DFT results

[DFT-r2SCAN] LuSc₂S₃ in P3̄m1, No. 164: N(E) within ~0.2 eV of E_F = 0.471 states/eV per atom, ħω_p (directional average) = 6.372 eV, basal-plane Drude plasma energy ħω_p = 6.424 eV, free-carrier plasma energy in the c direction = 6.268 eV, direction-averaged ρλ = 9.701 10⁻¹⁶ Ω m², ρλ figure of merit for basal-plane transport = 9.392 10⁻¹⁶ Ω m²
[DFT-HSE06] Sn2Si2CGe3 in Amm2, at 4 GPa: N(E) within ~0.2 eV of E_F = 0.069 states/eV per atom